1. trigonal TiHf2S2Se4 (P3m1), (0001)-plane biaxial strain: -3%: r²SCAN+rVV10 electronic DOS in a window of about ±0.2 eV centered on the Fermi energy 0.122 states/eV per atom
2. tetragonal Pt2Ti2Sr (I4/mmm): MS1 electronic DOS in a window of about ±0.2 eV centered on the Fermi energy 0.647 states/eV per atom
3. tetragonal HfCo2Si2 (I4/mmm), sheared by +2.4% between the [100] and [001] axes: hybrid DFT (HSE06) electronic DOS in a window of about ±0.2 eV centered on the Fermi energy 0.285 states/eV per atom, elastic strain energy 3.175 meV atom⁻¹, shear stress σs 3.284 GPa
4. trigonal Cu2ScCaSi2 (P-3m1), lattice parameters set to CaScCu2Ga2 values: LAK electronic DOS in a window of about ±0.2 eV centered on the Fermi energy 0.300 states/eV per atom
5. Mg2LiNi (P4/mmm), on the lattice of Mg2PdNi: DFT (r2SCAN) electronic DOS in a window of about ±0.2 eV centered on the Fermi energy 0.455 states/eV per atom, max. atomic spin moment ms 0.000 μB, direction-averaged Drude plasma frequency 6.223 eV, in-plane Drude plasma frequency 6.451 eV, intraband plasma energy for polarisation parallel to the c axis 5.740 eV, direction-averaged ρλ 9.385 10⁻¹⁶ Ω m²
6. cubic SnPtPdSc (F-43m): HSE12s+SOC electronic DOS in a window of about ±0.2 eV centered on the Fermi energy 0.346 states/eV per atom, Fermi velocity averaged over the Fermi surface 7.116 10⁵ m/s
7. TaTiC2 (Pmmn): DFT-PBEsol electronic DOS in a window of about ±0.2 eV centered on the Fermi energy 0.297 states/eV per atom, modulus of rigidity (Hill average) 220.7 GPa, VRH-averaged elastic modulus E 532.8 GPa, isotropic Poisson ratio (VRH) 0.207, longitudinal wave velocity of the polycrystalline aggregate 7.721 km/s, S-wave velocity of the polycrystalline material 4.692 km/s
8. tetragonal Zn2PdCoN (P4/mmm): DFT (r2SCAN) electronic DOS in a window of about ±0.2 eV centered on the Fermi energy 0.509 states/eV per atom
9. cubic Au4PdYb (F-43m): DFT (r2SCAN) (remark: doubtful: two programs disagree under PBEsol) electronic DOS in a window of about ±0.2 eV centered on the Fermi energy 2.251 states/eV per atom
10. cubic GaHgRhIr (F-43m): MN12-L electronic DOS in a window of about ±0.2 eV centered on the Fermi energy 0.341 states/eV per atom, Fermi velocity averaged over the Fermi surface 6.580 10⁵ m/s
11. tetragonal NiGe2 (I4/mcm): DFT-PBEsol electronic DOS in a window of about ±0.2 eV centered on the Fermi energy 0.466 states/eV per atom, direction-averaged Drude plasma frequency 5.827 eV, in-plane Drude plasma frequency 6.008 eV, intraband plasma energy for polarisation parallel to the c axis 5.445 eV, direction-averaged ρλ 9.656 10⁻¹⁶ Ω m², basal-plane resistivity scaling figure of merit (ρ0λ) 9.101 10⁻¹⁶ Ω m²
12. tetragonal Pt2Ti3Si (P4/mmm): HSEsol electronic DOS in a window of about ±0.2 eV centered on the Fermi energy 0.574 states/eV per atom, modulus of rigidity (Hill average) 84.14 GPa, VRH-averaged elastic modulus E 222.2 GPa, C11 330.1 GPa, C12 139.1 GPa, C13 140.3 GPa
13. tetragonal GaCuMg2Sr (I4mm): DFT-PBEsol electronic DOS in a window of about ±0.2 eV centered on the Fermi energy 0.664 states/eV per atom, direction-averaged Drude plasma frequency 5.727 eV, in-plane Drude plasma frequency 5.609 eV, intraband plasma energy for polarisation parallel to the c axis 5.955 eV, direction-averaged ρλ 10.51 10⁻¹⁶ Ω m², basal-plane resistivity scaling figure of merit (ρ0λ) 10.03 10⁻¹⁶ Ω m²
14. tetragonal Ag4Au (I4/m), at 2.5 GPa: mBEEF electronic DOS in a window of about ±0.2 eV centered on the Fermi energy 0.251 states/eV per atom
15. cubic GaCuAgIr (F-43m), lattice parameters set to IrPdCuGa values: DFT-PBEsol electronic DOS in a window of about ±0.2 eV centered on the Fermi energy 0.355 states/eV per atom, Fermi velocity averaged over the Fermi surface 7.563 10⁵ m/s, direction-averaged Drude plasma frequency 6.909 eV, direction-averaged ρλ 8.844 10⁻¹⁶ Ω m²
16. tetragonal AgLuYO2 (I4mm): optPBE-vdW electronic DOS in a window of about ±0.2 eV centered on the Fermi energy 0.208 states/eV per atom
17. Sc2TiS4 (Cmmm): rVV10 electronic DOS in a window of about ±0.2 eV centered on the Fermi energy 0.713 states/eV per atom
18. orthorhombic Pd2ZrHf (Pmmm): SCAN+rVV10 electronic DOS in a window of about ±0.2 eV centered on the Fermi energy 0.692 states/eV per atom, Fermi velocity averaged over the Fermi surface 4.731 10⁵ m/s
19. tetragonal PtLaGe3 (I4mm), -1.5% uniaxial strain parallel to [001]: WC electronic DOS in a window of about ±0.2 eV centered on the Fermi energy 0.290 states/eV per atom
20. tetragonal Al4Ir2MoNb (P-4m2): DFT (LDA) electronic DOS in a window of about ±0.2 eV centered on the Fermi energy 0.715 states/eV per atom
21. Hf2RuRh (Fm-3m): MS-PBEl electronic DOS in a window of about ±0.2 eV centered on the Fermi energy 0.755 states/eV per atom
22. HfTiAl2 (P4/mmm), +1.5% shear strain between [001] and [110]: WC+SOC electronic DOS in a window of about ±0.2 eV centered on the Fermi energy 0.838 states/eV per atom, Fermi velocity averaged over the Fermi surface 3.935 10⁵ m/s
23. TiMo (Amm2): BEEF-vdW electronic DOS in a window of about ±0.2 eV centered on the Fermi energy 1.198 states/eV per atom
24. cubic PdOsAs (F-43m): r²SCAN+SOC electronic DOS in a window of about ±0.2 eV centered on the Fermi energy 0.433 states/eV per atom, Fermi velocity averaged over the Fermi surface 6.788 10⁵ m/s